Computed values

1. rearranged bare monoclinic HfO2(001) after adsorption of 5.7 HF/nm², A = 1.05 nm² per surface cell: r2SCAN+rVV10 (remark: a rebuilt layer, which a real surface needn't reach; from a provisional projection) F-Hf ICOHP (avg.), added F attached to 2 Hf -3.79 eV, average F–Hf ICOBI of added F atoms coordinated to 2 Hf 0.38